Calculated properties

At the DFT (PBEsol) level, K1 O2 Rh1 [P6₃/mmc] shows an elastic Debye temperature of 493.4 K. According to LDA+U, La2 Mn2 O3 Te2 [I4/mmm] (ε_biax = -1.6% in the (100) plane) has a largest spin moment on one atom of 4.442 μB. At the DFT (r2SCAN) level, Au3 Rh1 Ta4 [I4/mmm] shows a volume of 16.7 Å³/atom. At the DFT (PBEsol) level, Ge1 Ru2 Zn1 [P4/mmm] shows a resistivity times mean free path, ρλ (mean over directions) of 6.113 10⁻¹⁶ Ω m², a resistivity times mean free path, ρλ (in the basal plane) of 6.138 10⁻¹⁶ Ω m², a resistivity times mean free path, ρλ (along c) of 6.062 10⁻¹⁶ Ω m², a Poisson's ratio (Hill average) of 0.309, a longitudinal speed of sound in a polycrystal of 5.719 km/s and a transverse speed of sound in a polycrystal of 3.009 km/s. According to hybrid DFT (HSE06), SrMn2NAs [Cmcm] (remark: doubtful: it relaxed to a cell whose proportions differ from the given one's by over 8%) has a calculated band gap of 1.76 eV. At the LAK level, Sc2TaNbO8 [P-1] (remark: doubtful: it includes the strain energy of another functional's geometry) shows an energy of mixing from ScTaO4 and ScNbO4 in the P21/c structure of 0.192 meV/atom. According to PET-MAD-S 1.6+D3(BJ) (machine-learned potential), Ag1 Ba2 P1 [R3m] (remark: without LO-TO splitting) has a highest zone-center phonon of 204 cm-1. According to DFT (r2SCAN), Li2 S2 Se2 Sn1 Zn1 [C2] has a formation energy of -1.00 eV/atom. According to OFR2, CaAuAl [P-62m] has a density of states within about 0.2 eV of the Fermi level of 0.570 states/eV per atom. At the PET-OMat-S (machine-learned potential) level, Cu1 Na1 S1 [P6₃/mmc] shows a volume of 18.3 Å³/atom. According to SevenNet-l3i5 (machine-learned potential), Ga1 Li1 Se4 Zn2 [I4̄2m] has a shear modulus (Hill average) of 18.01 GPa, a Young's modulus (Hill average) of 47.47 GPa, an elastic constant C11 of 57.27 GPa, an elastic constant C12 of 34.59 GPa, an elastic constant C13 of 37.11 GPa and an elastic constant C33 of 59.84 GPa. According to DFT (PBEsol), HfTa3C4 [Cmmm] has a formation energy of -0.79 eV/atom. According to TASK, Ag1 B1 Co2 O4 [I4̄2m] (remark: not the ground state) has a calculated band gap of 0.89 eV. According to DFT (r2SCAN), rock salt AlP [Fm3̄m] has a lattice constant a of 5.047 Å, a density of 2.994 g/cm³ and a mean distance to the nearest neighbour of 2.524 Å. Experiment gives AlP (cubic, F-43m) a density of 2.4 g/cm³ (300 K). At the LAK level, Bi1 Sb1 Se5 Sn2 [R3m] shows a calculated band gap of 0.00 eV. According to DFT (r2SCAN), In3Al2N3P2 [R3m] has a volume of 17.1 Å³/atom.